Computed values

Crystal  Symmetry  Functional  Bulk elastic modulus [GPa]
Fe2Ti4N3  P4/mmm  PBEsol  269